Simulation summary

| crystal | symmetry | case | theory | remark | result |
|---|---|---|---|---|---|
| RhF₆(a) → RhF₅(a) + F(a) on the Rh(111) surface with a preadsorbed zinc density of 15.9 atoms/nm² | - | supercell area of 1.01 nm² | rev-vdW-DF2 | this method missed its lab check on clean surfaces' barriers; it binds differently on the clean surface; further bonds break past the saddle | TS energy shift, covered minus clean surface, gas-referenced -1.22 eV |
| monoclinic ZrO2 | P21/c | Be on Zr's site, charge -1, spin 1/2, about C1 symmetry, nucleus: Be with 3 O at 1.53 to 1.57 Å and 1 Zr at 2.61 Å, part of the defect, 3.27 Å from the atom with the most spin | PBEsol on HSE06 geometries | this charge is never the stable one | isotropic hyperfine coupling constant for ⁹Be 0.07 MHz; axial component b of the beryllium-9 hyperfine tensor (A∥ = A_iso + 2b) -0.21 MHz; beryllium-9 nuclear quadrupole coupling constant (NQCC) 1.95 MHz; Voronoi spin population of the atom 0.000 electrons |
| missing O atom with S added, near the boundary of amorphous HfO₂ on amorphous InGaZnO₄ | - | within non-crystalline HfO₂, 0.0 Å from interface no. 1 | HSE06 hybrid DFT | one site in one model; a metastable level; the glass itself may hold the carrier; includes a wider rearrangement of the stack; this method missed its lab check | E(+2/+1) − EV, with EV of amorphous InGaZnO₄ 2.41 eV; E(+1/0) − EV, with EV of amorphous InGaZnO₄ 1.94 eV |
| surface reaction SiH₃N(CH₃)₂_ad → SiH₂N(CH₃)₂_ad + H_ad on Si-terminated MoSi₂(112) (tetragonal phase) in the presence of 19.4 coadsorbed Mo per nm² | - | supercell area of 1.24 nm² | optB88-vdW//rev-vdW-DF2 | the same calculation in rev-vdW-DF2 missed its lab check on clean surfaces' barriers; the surface itself rearranges; the layer rearranges into a lower form than its reference; an adsorbed state may be short-lived; it may split as it lands; the barrier may be far too high, as the top wasn't joined to the reactant; no saddle, as the path falls straight to the products; further bonds break past the saddle | activation energy along the proposed path, from the adsorbed reactant 0.55 eV |
| Mo(CH₂CHCH₂)₄* → Mo(CH₂CHCH₂)₃(CH₂CHCH)* + H* on Mo(110) already carrying 9.1 × 10¹⁴ NH/cm² | - | supercell area of 1.75 nm² | rev-vdW-DF2 | this method missed its lab check on clean surfaces' barriers; the layer rearranges into a higher form than its reference, and a lower one may exist; the layer has a lower arrangement that the search missed; a lower path may have been missed | activation barrier relative to the adsorbed reactant 0.91 eV |
| silicon carbide (SiC) | P6₃mc, hexagonal | interstitial He at the Si core of the vacancy-type Frank partial dislocation, polytype 4H, Burgers vector b = 1/4[0001], line sense ⟨11-20⟩, fault lying in (0001), best core structure located, defects 12.3 Å apart along the core | r2SCAN meta-GGA | - | He nearest-neighbour distance at the dislocation core (q = 0) 2.31 Å; Löwdin atomic charge of He at the dislocation core (defect charge state 0) 0.06 e; separation between the most favourable binding site and the centre of the dislocation core in charge state 0 0.7 Å; Voronoi excess volume, before segregation, of its most favourable core site at charge 0 12.7 % |
| HfZrO4 | Pc | Al on Hf's site next to La on Hf's site, polar orthorhombic phase, Hf and Zr in alternate (001) planes, charge -1, spin 1/2, about C1 symmetry, nucleus: Zr with 7 O at 2.06 to 2.29 Å, 3.55 Å from the atom with the most spin | HSE06 hybrid DFT | this charge is never the stable one; the isotropic part lacks core polarization | ⁹¹Zr dipolar hyperfine term T (A∥ = a_iso + 2T) -0.44 MHz |
| hafnium oxide (HfO₂) | Pca2₁, orthorhombic | O interstitial paired with Si substituting for Hf, charge +1, spin 1/2, about C1 symmetry, nucleus: O with 1 O at 1.31 Å and 2 Hf at 2.25 to 2.26 Å, 1.31 Å from the atom with the most spin | HSE06 hybrid DFT | the electron may be partly the host's own | ¹⁷O principal hyperfine coupling constant (smallest in magnitude) 26.8 MHz; ¹⁷O HFC principal value Aii (second largest in magnitude) 31.0 MHz; ¹⁷O principal hyperfine coupling constant (largest in magnitude) -134 MHz; core spin-polarisation contribution to A_iso(¹⁷O) 42.7 MHz |
| O vacancy with 2 F atoms added near the interface between SiO₂ and the polar faces of GaN | - | 1.4 Å deep in a-SiO₂ on N-face GaN (0001̄), interface 2 | HISS | one site in one model; includes a wider rearrangement of the stack; not checked against measurements | passivation reaction energy Er (products minus reactants) using F₂ molecules as the reference, with the Fermi level halfway between the GaN band edges -6.92 eV; passivation reaction energy (negative if exothermic) from 2 HF, releasing H2 (Fermi level at mid-gap of GaN) -0.84 eV |
| hydroxylated wurtzite ZnO(0001), with 5.6 bridging OH per nm² | - | surface Zn atom (bonded to 4 O; 1.2 Å below the adsorbate-free surface's top heavy atom) beside intact adsorbed trisilylamine, coverage 0.92 per nm² | r2SCAN on r2SCAN+rVV10 geometries | the slab has an unscreened polarization field; at best metastable, as a reacted form is lower; a bond of the surface opens | ground-state QTAIM charge of Zn 1.28 e; q_Bader(Zn) with the core hole (hole charge included) 1.84 e |
| transition state for the gas-phase protolysis reaction Ga(CH₃O)₂(CH₃) + CH₃OH → Ga(CH₃O)₃ + CH₄ | - | singlet PES | ωB97X-D3(BJ) | - | distance between the Ga and C atoms of the bond being broken 2.19 Å; order of the breaking gallium-carbon bond from Mayer analysis 0.60; distance between the H and O atoms of the bond being broken 1.25 Å; order of the breaking hydrogen-oxygen bond from Mayer analysis 0.41; d(Ga–O) of the forming bond 1.94 Å; BO_Mayer(Ga–O) of the forming bond 0.61 |
| SiH4 adsorbed on Co/Si-terminated CoSi(100) precovered with 3.2 Me-amd per nm² | - | 1.56 nm² cell, Me-amd: N,N'-dimethylacetamidinate | optB88-vdW//rev-vdW-DF2 | the same calculation in rev-vdW-DF2 missed its lab check on clean surfaces; it may split as it lands; the layer has a lower arrangement that the search missed; the clean surface's cell may differ in width | adsorption energy relative to that on the clean surface (positive = destabilized) 0.13 eV |